{"compound": "Al₂SnTe", "space_group": "I4̄2d", "system": "neutral v_Sn, 32-atom host supercell", "method": "hybrid DFT (HSE06)", "calculated gap between filled and empty levels [eV]": 0.000}
{"compound": "AlGa₇Se₆Te₂", "space_group": "P3m1", "system": "I_Se (site 5 of 6), 1 out of 18", "method": "r2SCAN+D3(BJ)-ATM", "calculated gap between filled and empty levels [eV]": 0.000}